1. Mo(NtBu)2(NMe2)2 adsorbed on hydroxylated monoclinic ZrO2(-111), with 4.5 bridging OH per nm², 0.56 intact molecules per nm²: HSE06-D3//r2SCAN+rVV10 (remark: not checked against measurements; a bond of the surface opens) adsorption energy (negative if bound) -2.35 eV
2. MoOBr2 adsorbed on Si-terminated hexagonal MoSi2(10-11): rev-vdW-DF2 (remark: this method missed its lab check) adsorption energy (negative if bound) -4.46 eV, formation energy (against Mo(s), HBr(g), H2O(g) and H2(g)) -3.53 eV
3. WCl5 adsorbed on 4H-SiC(0001), with one OH on each top Si atom, coverage 1.02 per nm², intact: ωB97M-V//r2SCAN+rVV10 (remark: not checked against measurements; an idealized termination) adsorption energy (negative if bound) -0.51 eV
4. XeF2 adsorbed on hydroxylated monoclinic HfO2(-111), with 2.3 terminal OH, 2.3 bridging OH and 2.3 H2O per nm², coverage 0.76 per nm², intact: rev-vdW-DF2//r2SCAN+rVV10 (remark: not checked against measurements; at best metastable, as a reacted form is lower in r2SCAN+rVV10) adsorption energy (negative if bound) -0.47 eV
5. Mo(NMe2)4 adsorbed on TiN(111), with a full layer of NH in the places of the next N, 1.08 intact molecules per nm²: rev-vdW-DF2 (remark: not checked against measurements; an idealized termination) adsorption energy (negative if bound) -0.64 eV
6. pyridine adsorbed on fluorinated α-Al2O3(0001), with 15.3 bridging F per nm², coverage 0.73 per nm², intact: RPA@PBEsol//r2SCAN+rVV10 (remark: not checked against measurements) adsorption energy (negative if bound) -0.25 eV
7. HfCp2Cl2 adsorbed on hydroxylated anatase TiO2(001), with 4.7 terminal OH per nm², coverage 0.78 per nm², intact: HSE06-D3//r2SCAN+rVV10 (remark: not checked against measurements; the real surface's reconstruction is left out) adsorption energy (negative if bound) -1.21 eV
8. atomic I adsorbed on Ir(111): rev-vdW-DF2 (remark: this method missed its lab check) adsorption energy (negative if bound) -3.13 eV, formation energy (against HI(g) and H2(g)) -2.00 eV
9. SiH3(NMe2) adsorbed on Si(110), with one H on each top Si atom, coverage 0.80 per nm², intact: r2SCAN+rVV10 (remark: not checked against measurements) adsorption energy (negative if bound) -0.35 eV
10. RuO4 adsorbed on bare β-Mo2N(001), coverage 0.69 per nm², intact: rev-vdW-DF2 (remark: the same calculation in r2SCAN+rVV10 missed its lab check; partly dissociated, with a bond stretched by over 18%; the surface is metastable, as it has a lower form) adsorption energy (negative if bound) -8.50 eV
11. N2H4 on O-precovered Ru(0001) (11.8 O/nm²), in-plane cell area 1.02 nm²: rev-vdW-DF2 (remark: this method missed its lab check on clean surfaces) adsorption energy (negative if bound) -1.44 eV, change in adsorption energy from the clean surface (positive if weaker) 0.30 eV
12. acetylacetone (enol) adsorbed on bare α-quartz SiO2(0001), closed by siloxane bridges, 0.70 intact molecules per nm²: r2SCAN+rVV10 (remark: not checked against measurements) adsorption energy (negative if bound) -0.50 eV
13. BCl3 adsorbed on hydroxylated β-Ga2O3(010), with 5.8 terminal OH and 5.8 bridging OH per nm², coverage 0.73 per nm², intact: r2SCAN+rVV10 (remark: not checked against measurements; a bond of the surface opens) adsorption energy (negative if bound) -1.64 eV
14. MeNH2 adsorbed on bare RuAl(110), coverage 1.00 per nm², intact: RPBE (remark: the same calculation in r2SCAN+rVV10 missed its lab check) adsorption energy (negative if bound) -0.66 eV
15. AlCl3 adsorbed on a free monolayer of MoS2, coverage 0.72 per nm², intact: RPA@PBEsol//r2SCAN+rVV10 (remark: not checked against measurements; counts from the monomer, though the vapour can be largely dimers) adsorption energy (negative if bound) -0.59 eV
16. Mo(CO)6 on an a-InGaZnO4 surface with an OH density of 6.9 nm⁻², 0.86 intact molecules per nm²: r2SCAN+rVV10 (remark: not checked against measurements; one small patch, and a learned potential made the glass; the surface is metastable, as it has a lower form) adsorption energy (negative if bound) -0.72 eV
17. AlH3 adsorbed on the Al/Co termination of CoAl(110): RPBE//rev-vdW-DF2 (remark: the same calculation in rev-vdW-DF2 missed its lab check) adsorption energy (negative if bound) -3.11 eV, formation energy (against Al(s) and H2(g)) -1.81 eV
18. adsorbed TiCl4 on Si-terminated C54-TiSi2(111): r2SCAN+rVV10//rev-vdW-DF2 (remark: the same calculation in rev-vdW-DF2 missed its lab check) adsorption energy (negative if bound) -0.77 eV, formation energy (against Ti(s), HCl(g) and H2(g)) -5.81 eV
19. atomic H adsorbed on Ge(100)-(2×1), with one Cl on each dimer atom, at an adsorbate coverage of 0.78 per square nanometre: rev-vdW-DF2//r2SCAN+rVV10 (remark: not checked against measurements; distant slab atoms move, so it may depend on the cell's size; a bond of the surface opens) adsorption energy (negative if bound) -1.56 eV, adsorption energy (against half a free H2 molecule) 0.87 eV
20. NF3 on the bare AlN(10-10) surface, 1.08 intact molecules per nm²: HSE06-D3//r2SCAN+rVV10 (remark: not checked against measurements; at best metastable, as a reacted form is lower in r2SCAN+rVV10) adsorption energy (negative if bound) -0.47 eV
21. H2O on O-precovered Mo(110) (10.7 O/nm²), in-plane cell area 1.12 nm²: rev-vdW-DF2 (remark: this method missed its lab check on clean surfaces; the layer rearranges into a lower form than its reference) adsorption energy (negative if bound) -0.79 eV, change in adsorption energy from the clean surface (positive if weaker) -0.10 eV
22. SiClI3/HfSi(210) adsorption system (Si-terminated surface, crystal axes chosen so that b < c < a): r2SCAN+rVV10//rev-vdW-DF2 (remark: the same calculation in rev-vdW-DF2 missed its lab check; an adsorbate has partly split; a pose with a barely broken bond is lower; some starts fell apart, so it may be short-lived) adsorption energy (negative if bound) -2.85 eV, formation energy (against HCl(g), SiH4(g), HI(g) and H2(g)) -5.71 eV
23. hexafluoroacetylacetone (enol) adsorbed on bare cubic TaN(100), distorted, 0.65 intact molecules per nm²: rev-vdW-DF2 (remark: the same calculation in r2SCAN+rVV10 missed its lab check; the thin slab distorts; the surface is metastable, as it has a lower form) adsorption energy (negative if bound) -3.69 eV
24. SiH2I2 adsorbate on a hydroxylated Y2O3(111) surface (bixbyite structure) with a bridging OH coverage of 3.1 per nm², 0.52 intact molecules per nm²: rev-vdW-DF2//r2SCAN+rVV10 (remark: not checked against measurements; at best metastable, as a reacted form is lower in r2SCAN+rVV10) adsorption energy (negative if bound) -1.57 eV